PBEsol ΔSCF on r²SCAN+rVV10 geometries predicts that a surface Zn atom (bonded to 2 O, and to C of the adsorbate; 1.4 Å below the adsorbate-free surface's top heavy atom) beside the adsorbed product of the step AlMe2* → AlMe* + Me* (earlier: AlMe3 monomer dissociates at its bond to Me) on pristine am-InGaZnO4 surface (coverage 0.86 per nm²) (remark: its lab check passed, but had no case like this; one small patch, and a learned potential made the glass; the product may have lower forms) has a XPS chemical shift of Zn 2p3/2 from the substrate component of 0.39 eV.